Computed values

Crystal  Case  Method  Remark  Result
SiOCH, modeled as methylated amorphous SiO$_{2}$ with 2.8 Si-CH$_{3}$ and 1.4 OH per nm²  tricarbonyl(2,3-dimethylbutadiene)ruthenium adsorbed, 1.45 nm² cell  transition-state theory on rev-vdW-DF2//r2SCAN+rVV10  not checked against measurements; one patch of a glass that a learned potential made; the slab may have a lower form  base-10 logarithm of the rate constant for desorption of the intact molecule in s⁻¹ at 150 °C 12.9
Si(100)-(2×1):H with one H per dimer atom  tetrakis(dimethylamido)hafnium adsorbed on a full inhibitor layer of butylphosphonic acid (bound by BuPO3H2 + H* → PC4H10O3* + H2; 5.1 per nm²), 1.18 nm² cell  transition-state theory on rev-vdW-DF2//r2SCAN+rVV10  not checked against measurements; with estimated vibrations  base-10 logarithm of the rate constant for desorption of the intact molecule in s⁻¹ at 150 °C 11.8
clean TiN(100)  tricarbonyl(trimethylenemethane)ruthenium adsorbed on a full inhibitor layer of ethanol (bound by EtOH → C2H5O* + ½ H2; 6.7 per nm²), 1.78 nm² cell  transition-state theory on optB88-vdW//r2SCAN+rVV10  not checked against measurements; its electronic state is in doubt; with estimated vibrations  base-10 logarithm of the rate constant for desorption of the intact molecule in s⁻¹ at 150 °C 12.6
clean Cu(111)  tetrakis(tert-butoxo)hafnium adsorbed on a full inhibitor layer of acetylacetone (enol) (bound by Hacac → C5H7O2* + ½ H2; 2.7 per nm²), 1.48 nm² cell  transition-state theory on optB88-vdW//r2SCAN+rVV10  not checked against measurements; the inhibitors move aside, over an unknown barrier; with estimated vibrations  base-10 logarithm of the rate constant for desorption of the intact molecule in s⁻¹ at 150 °C 9.3; base-10 logarithm of the rate constant for desorption of the intact molecule in s⁻¹ at 250 °C 11.6; base-10 logarithm of the rate constant for desorption of the intact molecule in s⁻¹ at 350 °C 13.0
bare Ru(0001)  (cyclopentadienyl)tris(dimethylamido)hafnium adsorbed on a full inhibitor layer of butanethiol (bound by BuSH → C4H9S* + ½ H2; 5.7 per nm²), less one molecule per cell,, 1.57 nm² cell  transition-state theory on r2SCAN+rVV10  not checked against measurements; with estimated vibrations  base-10 logarithm of the rate constant for desorption of the intact molecule in s⁻¹ at 150 °C 11.6
amorphous Al2O3 with 7.2 OH per nm²  Mo(CO)6 adsorbed on a full inhibitor layer of 2,2,6,6-tetramethyl-3,5-heptanedione (enol) (bound by Hthd + OH* → C11H19O2* + H2O; 1.8 per nm²), 1.11 nm² cell  transition-state theory on r2SCAN+rVV10  not checked against measurements; one patch of a glass that a learned potential made; the slab has a lower form; with estimated vibrations  base-10 logarithm of the rate constant for desorption of the intact molecule in s⁻¹ at 150 °C 12.9
clean W(110)  Mo(C6H6)2 adsorbed on a full inhibitor layer of acetic acid (bound by AcOH → C2H3O2* + ½ H2; 7.4 per nm²), less one molecule per cell,, 1.48 nm² cell  transition-state theory on optB88-vdW//r2SCAN+rVV10  not checked against measurements; a structure isn't fully relaxed; with estimated vibrations  base-10 logarithm of the rate constant for desorption of the intact molecule in s⁻¹ at 150 °C 12.2; base-10 logarithm of the rate constant for desorption of the intact molecule in s⁻¹ at 250 °C 13.0
a-HfO$_{2}$ with a surface OH coverage of 6.7 per nm²  (cyclopentadienyl)tris(dimethylamido)hafnium adsorbed on a full inhibitor layer of aniline (bound by aniline + OH* → C6H6N* + H2O; 4.2 per nm²), less one molecule per cell,, 1.19 nm² cell  transition-state theory on rev-vdW-DF2//r2SCAN+rVV10  not checked against measurements; one patch of a glass that a learned potential made; with estimated vibrations  base-10 logarithm of the rate constant for desorption of the intact molecule in s⁻¹ at 150 °C 11.8
a-Si$_{3}$N$_{4}$ surface bearing 4.3 NH$_{2}$ groups and 4.3 NH groups per nm²  tetrakis(dimethylamido)titanium adsorbed on a full inhibitor layer of acetylacetone (enol) (bound by Hacac + NH2* → C5H7O2* + NH3; 3.4 per nm²), 1.16 nm² cell  transition-state theory on rev-vdW-DF2//r2SCAN+rVV10  not checked against measurements; one patch of a glass that a learned potential made; the slab has a lower form; with estimated vibrations  base-10 logarithm of the rate constant for desorption of the intact molecule in s⁻¹ at 150 °C 12.3